Calculated properties

the gas-phase dissociative ionization e⁻ + MoO2(Me-amd)2 → MoO2(Me-amd) + Me-amd⁺ (rearranged) + 2 e⁻, Me-amd: N,N'-dimethylacetamidinato; B2GP-PLYP-D3(BJ)//ωB97X-D3(BJ) (remark: not checked against measurements); 0 K thermochemical threshold energy 11.33 eV
slab model of the orthorhombic Pca21 ZrO2 (001) surface (free-standing, 4 cation layers), polar axis c, with 1 × (OH⁻ added on the positive face and H⁺ added on the negative face) per 27 Å² cell; r²SCAN+rVV10 (remark: the same calculation in HSE06 missed its lab check; sensitive to the arrangement of H; the k-mesh can miss a band edge); ionization energy from the bulk VBM at the positive polar surface 6.89 eV; ionisation energy from the bulk band edge (polarisation's negative face) 6.95 eV
single Mn atom on freestanding pristine monolayer 1H-MoTe2; HSE06+rVV10 on r²SCAN+rVV10 geometries (remark: not checked against measurements; a trap on the path costs more to leave); Eb for penetration through the sheet, from the landing site 1.13 eV
tetragonal BaOs2P2 (I4/mmm, no. 139), r2SCAN structure; r²SCAN+SOC + Boltzmann transport with a constant relaxation time (remark: the same calculation in r2SCAN missed its lab check on Hall coefficients for a constant mean free path; so anisotropic that a polycrystal's value can lie far from the mean); ordinary Hall effect (OHE) coefficient in a weak a-axis magnetic field at 295 K (negative for electrons) 2.14 ×10⁻¹⁰ m³/C; low-field ordinary Hall coefficient RH at 295 K for B ∥ c -4.73 ×10⁻¹⁰ m³/C; ordinary ⟨RH⟩ (295 K, B → 0, orientation average) -0.150 ×10⁻¹⁰ m³/C
isolated neutral F–K atom pair, lowest electronic state found, head-on collision, by centre-of-mass energy; scalar-relativistic r²SCAN (remark: not checked against measurements); classical turning point at 1000 eV 0.3658 Å; classical turning point at 3000 eV 0.2242 Å
Al/Nb co-doped orthorhombic Pbcn HfO2 with 12.5% Al and 12.5% Nb on the cation sites, stress-free, one quasi-random Hf24Al4Nb4O64 cell; r²SCAN+rVV10; crystal volume per cation-sublattice site 34.89 Å³
Ga-Zn-O in the amorphous phase (Ga:Zn at. ratio 1:5), O atom (neighbours Ga at 1.84 Å (which has 4 O), Zn at 1.90 Å (3 O), Zn at 1.93 Å (4 O); 2.49 Å from the defect) at an O vacancy holding one H (charge +1; as H on metal; the missing O was bonded to 1 Ga and 3 Zn; nearest metals Zn at 1.5 Å, Zn at 2.1 Å, Zn at 2.1 Å, Ga at 2.4 Å and Zn at 3.4 Å); r²SCAN (remark: such values missed their lab check; a learned potential made the glass); C_Q(¹⁷O) 4.48 MHz; quadrupolar asymmetry parameter ηQ 0.22
gas-phase reaction MgI → Mg + I; a collision-limit estimate on CCSD(T)//PBE0-D3(BJ) (remark: not checked against measurements); log10(k∞,max/s⁻¹) at 200 °C -5.7; log10(k∞,max/s⁻¹) at 300 °C -2.3; log10(k∞,max/s⁻¹) at 400 °C 0.1
alpha-Al2O3 (R-3c), C on O's site next to interstitial H, charge -1, C1 symmetry, local vibrational mode: the 4th highest of 4, an asymmetric Al-C-Al stretch; r²SCAN (remark: its lab check passed, but had no case like this; may lie within the host's longitudinal optical band); mode frequency (harmonic) 906 cm-1; ω_harm (defect H → D) 900 cm-1; harmonic frequency with ¹³C substituted for ¹²C at the defect C atom 889 cm-1
amorphous InGaZnO4, Zn atom (bonded to 5 O; to 4 O without the defect; 3.74 Å from the defect) at an O vacancy (charge +2; the missing O was bonded to 3 In and 1 Zn; nearest metals In at 2.2 Å, In at 2.4 Å, Zn at 2.5 Å, In at 2.5 Å and Zn at 3.1 Å); r²SCAN (remark: not checked against measurements; a learned potential made the glass; without the cell's charged background, about 0.2 eV higher per unit of positive charge; with the core hole its sign may differ); initial-state ΔBE(Zn 1s) vs. the Zn mean in the defect-free film -0.61 eV; defect-induced initial-state shift in the Zn 1s binding energy of the same atom -0.10 eV
amorphous In-Ga-Zn oxide (In:Ga:Zn = 10:1:1), O atom (bonded to 3 In and 1 Zn; 3.22 Å from the defect) at an O vacancy (charge +2; the missing O was bonded to 2 In and 1 Zn; nearest metals In at 2.1 Å, Zn at 2.2 Å, In at 2.6 Å, In at 3.3 Å and In at 3.4 Å); LAK on r²SCAN geometries (remark: such values missed their lab check; a learned potential made the glass); C_Q(¹⁷O) 2.40 MHz
layered hexagonal AlN doped with 8.33 cat% La, held flat, stress-free, one quasi-random Al44La4N48 cell; r²SCAN+rVV10 (remark: the same calculation in HSE06 missed its lab check); calculated VBM–CBM gap (counting any defect levels) 2.88 eV